1. WNb2CN2 in Amm2, No. 38, +1.5% shear strain between [010] and [001]: r2SCAN lowest optical phonon at the zone centre (negative if imaginary) 158.5 cm⁻¹
2. Al2Fe2La2C in C2/m, No. 12, -0.8% biaxial strain in the (001) plane: HSE06 lowest optical phonon at the zone centre (negative if imaginary) 114.5 cm⁻¹
3. CdMgSi2P4 in I-4, No. 82, -1.2% biaxial strain in the (001) plane: HISS lowest optical phonon at the zone centre (negative if imaginary) 98.43 cm⁻¹
4. B5P3Sb2 in R3m, No. 160, +3% biaxial strain in the (0001) plane, other dimensions held: PBEsol lowest optical phonon at the zone centre (negative if imaginary) 79.85 cm⁻¹
5. In2GaP3 in I-4m2, -2.25% biaxial strain in the (001) plane: r2SCAN lowest optical phonon at the zone centre (negative if imaginary) 65.43 cm⁻¹, mean lattice thermal conductivity at 300 K 43.02 W/(m K), lattice thermal conductivity across the c axis at 300 K 47.19 W/(m K), mean lattice thermal conductivity at 300 K with a single isotope of each element 44.15 W/(m K)
6. Cu3Hf in Pm-3m, No. 221: r2SCAN (remark: doubtful) lowest optical phonon at the zone centre (negative if imaginary) 71.43 cm⁻¹
7. LuZr3In2 in P-3m1: HSE06 lowest optical phonon at the zone centre (negative if imaginary) 71.64 cm⁻¹
8. NiLaAs in P6_3/mmc, No. 194: r2SCAN lowest optical phonon at the zone centre (negative if imaginary) 78.09 cm⁻¹